DFT results

MgPb3S4 in C2/m, neutral Mg interstitial, 48-atom cell by PBEsol → maximum displacement of a host atom from its unrelaxed position 0.526 angstrom
La3ScO in Pm-3m, neutral H interstitial, 35-atom cell by r2SCAN → maximum displacement of a host atom from its unrelaxed position 0.095 angstrom
orthorhombic TaNbW6 in No. 65, neutral carbon interstitial (C_i), 32 atoms/cell by r2SCAN → maximum displacement of a host atom from its unrelaxed position 0.326 angstrom
RbAuS2O8 in P-1, neutral H interstitial, 36-atom cell by HSE06 → maximum displacement of a host atom from its unrelaxed position 0.332 angstrom
monoclinic MgCd5S2Te4 in No. 8, neutral magnesium interstitial (Mg_i), 24 atoms/cell by HSE06 → maximum displacement of a host atom from its unrelaxed position 1.545 angstrom
monoclinic La2Cl5At in No. 6, neutral astatine interstitial (At_i), 32 atoms/cell by r2SCAN → maximum displacement of a host atom from its unrelaxed position 0.694 angstrom
trigonal In4Ga2As3Sb3 in No. 156, neutral antimony interstitial (Sb_i), 36 atoms/cell by r2SCAN → maximum displacement of a host atom from its unrelaxed position 2.217 angstrom
rhombohedral BaMgAgGa in No. 160, neutral barium interstitial (Ba_i), 32 atoms/cell by PBEsol → maximum displacement of a host atom from its unrelaxed position 3.988 angstrom
monoclinic KTaO3 in No. 12, neutral lithium interstitial (Li_i), 30 atoms/cell by HSE06 → maximum displacement of a host atom from its unrelaxed position 0.298 angstrom
orthorhombic Mg2SnSiN4 in No. 17, neutral nitrogen vacancy defect (VN) (next to 1 Si), 32 atoms/cell by HSE06 → maximum displacement of a host atom from its unrelaxed position 0.303 angstrom
rhombohedral RaB2SnO6 in No. 148, neutral boron interstitial (B_i), 40 atoms/cell by r2SCAN → maximum displacement of a host atom from its unrelaxed position 0.335 angstrom
tetragonal Ti4Al5 in No. 139, neutral helium interstitial (He_i), 27 atoms/cell by r2SCAN → maximum displacement of a host atom from its unrelaxed position 0.138 angstrom
hexagonal Ni6InSb in No. 187, neutral hydrogen interstitial (H_i), 24 atoms/cell by r2SCAN → maximum displacement of a host atom from its unrelaxed position 0.038 angstrom
monoclinic Cu8In3Sn in No. 8, neutral nitrogen interstitial (N_i), 36 atoms/cell by r2SCAN → maximum displacement of a host atom from its unrelaxed position 0.392 angstrom
trigonal Cd5HgS3Se3 in No. 156, neutral cadmium interstitial (Cd_i), 36 atoms/cell by r2SCAN → maximum displacement of a host atom from its unrelaxed position 1.732 angstrom
orthorhombic Mg2OS in No. 59, neutral sulfur interstitial (S_i), 32 atoms/cell by r2SCAN → maximum displacement of a host atom from its unrelaxed position 0.814 angstrom
trigonal Rb2LiVBr6 in No. 164, neutral lithium interstitial (Li_i), 30 atoms/cell by r2SCAN → maximum displacement of a host atom from its unrelaxed position 0.727 angstrom
tetragonal MnPt4Pd3 in No. 139, neutral oxygen interstitial (O_i), 32 atoms/cell by r2SCAN → maximum displacement of a host atom from its unrelaxed position 0.268 angstrom
monoclinic Sr2LaRh in No. 8, neutral lanthanum interstitial (La_i), 36 atoms/cell by r2SCAN → maximum displacement of a host atom from its unrelaxed position 2.663 angstrom
tetragonal BaPd4BiP2 in No. 123, neutral palladium vacancy defect (VPd), 32 atoms/cell by r2SCAN → maximum displacement of a host atom from its unrelaxed position 0.331 angstrom
Pd6Cu5Ge in Immm, neutral Pd-on-Cu antisite (next to 6 Cu and 8 Pd), 24-atom cell by r2SCAN → maximum displacement of a host atom from its unrelaxed position 0.085 angstrom
triclinic Sc3Se in No. 1, neutral carbon interstitial (C_i), 32 atoms/cell by r2SCAN → maximum displacement of a host atom from its unrelaxed position 0.362 angstrom
monoclinic NaInP in No. 12, neutral phosphorus interstitial (P_i), 36 atoms/cell by r2SCAN → maximum displacement of a host atom from its unrelaxed position 1.456 angstrom
Ca3CuRhO6 in C2/c, neutral O interstitial, 44-atom cell by PBEsol → maximum displacement of a host atom from its unrelaxed position 0.426 angstrom